DFT results

formula & system & functional & remark & (+1/-1) CTL below the CBM [eV] \\
\hline
N occupying the oxygen site in a-InGaZnO₄ & site: O, original bonds: O–In 2.05 Å, O–In 2.06 Å, O–In 2.12 Å & DFT (r2SCAN) & a learned potential made the glass; not checked against measurements, and a related check on crystals missed; the RPA puts such levels lower in energy; one site in one model; includes a lasting rearrangement of the glass & 0.76 \\